compound	space group	theory	remark	energy of mixing ΔE_mix (reference states: V3MoO6 and Nb3MoO6, both in space group R3) [meV per atom]
NbV2MoO6	R3	DFT (PBEsol)	doubtful: the cell and its end members may not have kept one structure	13.15